Al$_6$As$_3$SbP$_2$(010) (space group Cm, #8), 12.1 Å slab by PBE => VBM depth below vacuum 4.95 eV
Ge$_4$SnSiN$_8$ (space group R3m, #160), neutral Ge vacancy (4-fold site), 28-atom simulation cell, with respect to the elemental phases by PBEsol => E$_f$ 8.26 eV